DFT results

crystal & space group & system & method & remark & result \\
\hline
BiIn2Pt4Ti4Sb & #82 & - & PBEsol & - & ΔEf -0.69 eV/atom \\
Al2Mg6Ba & #123 & - & PET-OMat-S (machine-learned potential) & - & volume per atom 25.2 Å^3/atom \\
ThAg2K2S4 & #12 & uniaxial [100] strain of -1.6% & r²SCAN & - & volume per atom 25.1 Å^3/atom \\
GaCu2CaGe & #107 & - & PET-OMat-S (machine-learned potential) & - & G_Hill 24.41 GPa; aggregate Young's modulus Y (VRH) 65.83 GPa; stiffness matrix element C11 124.5 GPa; stiffness matrix element C12 24.09 GPa; stiffness matrix element C13 62.27 GPa; stiffness matrix element C33 109.8 GPa \\
SrGeSeO6 & #149 & at the lattice parameters of SrGeTeO6 & PBEsol & without LO-TO splitting & ω_max(Γ) 676 cm^-1 \\
calcium telluride & #194 & uniaxial [1-100] strain of +1% & r²SCAN & - & softest optical mode frequency at q = 0 (negative if unstable) 84.09 cm^-1; isotropic average of the lattice thermal conductivity tensor at 300 K 4.755 W/m·K; basal-plane (⊥ c) lattice thermal conductivity at T = 300 K 4.459 W/m·K; c-axis lattice thermal conductivity at 300 K 5.347 W/m·K; isotopically pure lattice thermal conductivity κ_pure at 300 K, averaged over x, y and z 4.898 W/m·K \\
PdV & #123 & - & PET-OMAD-S (machine-learned potential) & - & volume per atom 13.6 Å^3/atom \\
B2 cobalt aluminide & #221 & shear strain of +1.2% between the [110] and [001] directions & HISS & - & DOS within ~0.2 eV of EF 0.177 states/eV per atom; mean Fermi velocity ⟨vF⟩ 3.652 10⁵ m/s; E_strained − E_unstrained 0.909 meV atom⁻¹; shear stress 2.227 GPa \\